Within ωB97M(2) with measured sublimation enthalpies, the reaction Ni(dmap)2(g) → Ni(s) + Hdmap(g) + CH3N(CH3)CH2C(CH3)O(g) (Hdmap: 1-dimethylamino-2-propanol, dmap: 1-dimethylamino-2-propoxide) (remark: the same calculation in ωB97M-V missed its lab check) is found to have a 298 K reaction enthalpy of 0.88 eV.
interstitial H near the interface of SiO2 on the polar faces of Al0.25Ga0.75N (4.8 Å inside Al0.25Ga0.75N from interface 2, where its N face (000-1) meets SiO2, charge +1 geometry bonded to 1 N, charge -1 geometry bonded to 3 Al) was studied in HSE06 (remark: one site in one model; this method missed its lab check), where its +1/-1 trap level above the Al0.25Ga0.75N valence band edge equals 2.74 eV, its EC − Et (+1/-1, Al0.25Ga0.75N) equals 0.98 eV, its +1/-1 trap level above the valence band edge of amorphous SiO2 equals 3.68 eV and its trap level (+1/-1) below EC of a-SiO2 equals 3.79 eV.
Within HSE06, a regular Si-Si bond with an added F atom near the SiO2/Si0.75Ge0.25(001) interface, Si0.75Ge0.25 strained to Si (Si0.75Ge0.25 side of interface 1, d = 1.5 Å) (remark: one site in one model; the passivant doesn't stay bonded at the defect; the defect moves or rebonds away from this site) is found to have a net spin magnetic moment in charge state +1 of 0.00 Bohr magnetons, a distance from the F atom to its nearest bonded neighbor, Si, in the +1 charge state of 1.601 Å and a net atomic charge on the F atom from IAO population analysis, charge state +1 of -0.54 e.
A defect pair of Sc replacing Zr and Sc replacing Zr (ScZr–ScZr) in baddeleyite (zirconium dioxide) (charge -1, spin 1/2, about C1 symmetry, nucleus: Sc with 7 O at 2.06 to 2.35 Å, part of the defect, 2.19 Å from the atom with the most spin) was studied in DD-PBE0 on HSE06 geometries (remark: transition-metal guests' couplings missed their lab check; this charge is never the stable one), where its a_iso(⁴⁵Sc) equals -12.7 MHz and its ⁴⁵Sc dipolar hyperfine coupling constant T (A∥ = a_iso + 2T) equals -0.25 MHz.
Ir on Ti's site in tetragonal SrTiO3 (I4/mcm) (charge 0, spin 1/2, about C1 symmetry, nucleus: Sr with 12 O at 2.65 to 2.87 Å, 3.38 Å from the atom with the most spin) was studied in PBEsol on HSE06 geometries (remark: some of the distortion may be the host's own; the isotropic part lacks core polarization), where its ⁸⁷Sr Fermi contact constant a equals -0.63 MHz and its ⁸⁷Sr anisotropic hyperfine coupling b (A∥ = a + 2b) equals -0.19 MHz.
Vacancies created by randomly removing Si atoms in trivanadium silicide (Pm-3n, cubic) (starting from ferromagnetic order, with defects on 25% of silicon positions, or 6.2 out of 100 sites in the crystal) was studied in PBEsol (remark: many defects may have changed form on relaxing), where its mean absolute local magnetic moment equals 0.00 Bohr magnetons and its maximum absolute atomic magnetic moment equals 0.02 Bohr magnetons.
Within RPBE//r²SCAN+rVV10, the reaction RuCp2 → Ru(C5H5)* + C5H5* (dissociative adsorption) on bare Rh(111) (0.99 nm² cell) (remark: r2SCAN+rVV10 missed its lab check on barriers; a barrierless path may exist; a higher saddle may lie on the way; a lower path may exist; crowded by its periodic images; its electronic state is in doubt; r2SCAN+rVV10's magnetism here may be an artefact; the saddle covers only a later part of the step; the saddle may be that of another motion) is found to have an Ea,fwd, largest local-minimum-to-saddle rise of 0.09 eV.
Mg on Si's site next to interstitial Na in α-quartz SiO2 (P3221) (in its lowest form at each charge) was studied in HSEsol (remark: not checked against measurements), where its ΔV_rel (q = -1, EF = EV) equals 35.3 Å3, its Ω_rel for q = -1 with EF at the conduction-band minimum equals 18.6 Å3, its strain derivative of the defect formation energy, dE_f/dε, for biaxial tension in the (001) plane, q = -1, EF at the VBM equals -168 meV/%, its lowest slope of formation energy vs. tensile strain among defect orientations, uniaxial stress along [100], charge -1, Fermi level at the valence band maximum equals -121 meV/% and its max. dE_f/dε over orientations (uniaxial stress ∥ [100], tensile ε > 0, q = -1, EF = E_VBM) equals -42 meV/%.
Within r²SCAN on HSE06 geometries, Ca replacing Al (CaAl) in aluminum nitride (charge 0, spin 1/2, about Cs symmetry, nucleus: N with 4 Al at 1.86 to 1.90 Å, 2.78 Å from the atom with the most spin, mean of 2 alike) is found to have a CQ(¹⁴N) of -0.09 MHz and a N↑ − N↓ in the atom's Voronoi cell of 0.062 electrons.
Be-Zr co-doped wurtzite GaN with 4.17% Be and 4.17% Zr on the cation sites (stress-free, one Ga44Be2Zr2N48 SQS, most favourable unconstrained ferroelectric reversal path identified in a cell of 48 f.u.) was studied in LDA (remark: not checked against measurements), where its energy barrier to polarisation reversal, ΔEb equals 113.7 meV per formula unit.
Within rev-vdW-DF2, Al(CH3)3 adsorbed on Al-precovered Mo(321) with 5.4 Al atoms per nm² (surface cell area 1.11 nm²) (remark: an adsorbed state may be short-lived; it may split as it lands) is found to have a shortest Al-Mo distance (adsorbate Al, surface Mo) of 2.81 Å, a shortest aluminum-aluminum bond from adsorbate to surface of 3.09 Å, a shortest C-Mo distance (adsorbate C, surface Mo) of 2.45 Å and a largest Al-C bond length inside the adsorbate of 2.09 Å.
the reaction Ru(dmpd)2* → Ru(CH3C(CH)CHC(CH2)CH3)(dmpd)* + H* on Ru(0001) precovered with 0.6 dmpd per nm² (1.59 nm² cell, dmpd: 2,4-dimethylpentadienyl) was studied in rev-vdW-DF2 (remark: this method missed its lab check on clean surfaces' barriers; any barrier to entering the layer is left out), where its ETS − E(gas-phase reactant) equals -1.03 eV.